{"compound": "tetragonal Nb4BS4", "space_group": "I4/mcm", "system": "(2 1 0) slab", "method": "r2SCAN", "surface energy [J/m²]": 0.01}
{"compound": "alpha-Li3BN2", "measured": "Li3BN2 (α, tetragonal, P42212): density 1.747 g/cm³ (calculated from X-ray cell)", "method": "r2SCAN", "density [g/cm³]": 1.78, "energy above competing phases [meV/atom]": -200, "cohesive energy [eV/atom]": 4.37}